First-principles data

Compound; System; Theory; Remark; Result
(0001) face of ruthenium with 25% of its hcp hollows filled by oxygen in a 2×2 superstructure; "S atom (in OS; bonded to O, and to 2 Ru of the surface) of reacted SOCl2 (split into OS (on Ru) and 2 × Cl (on Ru)), coverage 0.99 per nm²"; r2SCAN ΔSCF on r2SCAN+rVV10 geometries; "not checked against measurements; other products may be lower"; "S 2p3/2 binding energy shift vs. gaseous SOCl₂ (reference S bonded to O and 2 Cl) after adding the work function of the surface without the adsorbate -6.32 eV; initial-state part of the S 2p3/2 shift (relative to S bonded to O and 2 Cl in gaseous SOCl2, after adding the adsorbate-free surface's work function) -2.57 eV; final-state (screening) part of the S 2p3/2 shift (relative to S bonded to O and 2 Cl in gaseous SOCl2, after adding the adsorbate-free surface's work function) -3.75 eV"
amorphous SiO₂ bearing 4.1 OH groups per square nanometer; "S atom (in O2S; bonded to 2 O, and to O of the surface) of reacted SO2 (inserted into a surface Si-O bond), coverage 0.69 per nm²"; r2SCAN ΔSCF on r2SCAN+rVV10 geometries; "not checked against measurements; one small patch, and a learned potential made the glass; the surface is metastable, as it has a lower form; other products may be lower"; "ΔBE(S 2p3/2) vs. gas-phase SO₂ (reference S bonded to 2 O) -0.62 eV; ΔBE_initial(S 2p3/2) vs. S bonded to 2 O in SO₂(g) 0.91 eV; screening term in ΔE_B(S 2p3/2) relative to S bound to 2 O in SO₂(g) -1.53 eV"